DFT results

MnCoPtAl (F4̄3m, #216), V_Al⁰, 32-atom cell
functional: r²SCAN
remark: doubtful: two programs disagree under PBEsol
spin polarisation near the Fermi level: -7.38 %

MnAu3, (100) film, about 8 Å thick, with Ag for the outermost Au
functional: GGA-PBEsol
remark: doubtful
spin polarisation near the Fermi level: -32.31 %

Co4NiCu2 (R3m), (11-20) surface, 3.7 Å film
functional: r²SCAN
remark: doubtful
spin polarisation near the Fermi level: -60.86 %

Fe₂PtPdNi₂(110) slab (P4/mmm, #123), 11.1 Å film
functional: HSE
remark: doubtful
spin polarisation near the Fermi level: -12.04 %

MgMnZn₆(010) slab (Amm2, #38), 4.1 Å film
functional: GGA-PBEsol
remark: doubtful
spin polarisation near the Fermi level: -0.89 %

Rh₃Co (P6₃/mmc, #194)
functional: GGA-PBEsol
spin polarisation near the Fermi level: 6.22 %
largest spin moment on one atom: 1.973 μB

PdNi₂Zn₃, (110) thin film, about 8 Å thick, with Mn for the outermost Ni
functional: HSE
spin polarisation near the Fermi level: -11.19 %
largest spin moment on one atom: 4.184 μB

BiNiF6 (R-3)
functional: MS0
remark: doubtful
spin polarisation near the Fermi level: 56.57 %

Mg7TiH16 (Fm-3m), neutral Mg vacancy (site 2 of 2), 24-atom cell
functional: r²SCAN
remark: doubtful
spin polarisation near the Fermi level: 50.04 %

Hf₂Ta₂WC₅ (R3̄m, #166), Cr_W, 1 in 4
functional: r²SCAN
spin polarisation near the Fermi level: 7.86 %

RhCo₂Ni₂Al₅(110) slab (P4/mmm, #123), 6.1 Å film
functional: HSE
remark: doubtful
spin polarisation near the Fermi level: 1.22 %

Hf₂MnO₃ (P6̄2c, #190)
functional: SOGGA11
remark: doubtful
spin polarisation near the Fermi level: 49.18 %

Ta2WVS8 (Pmm2)
functional: r²SCAN+D3(BJ)-ATM
remark: doubtful
spin polarisation near the Fermi level: -20.53 %

Co₂Se₃, (0001) thin film, about 10 Å thick, with Fe for the outermost Co
functional: HSE
spin polarisation near the Fermi level: 49.61 %

GeTiTe₃ (R3̄, #148)
functional: r²SCAN+D3(BJ)
remark: doubtful
spin polarisation near the Fermi level: 64.37 %

6R-TaSe₂ (R3m, #160), Cr_Ta (site 1 of 2), 1 in 8
functional: rVV10
spin polarisation near the Fermi level: -3.67 %
net spin moment of the cell: 2.61 μB
largest spin moment on one atom: 2.566 μB